DFT results

formula  symmetry  method  reflectance (450 nm) [%]  reflectance (550 nm) [%]  reflectance (633 nm) [%]  reflectance (650 nm) [%]
Sr$_{2}$La$_{4}$As$_{3}$O$_{2}$  I4/mmm  r²SCAN+rVV10  33  25  24  24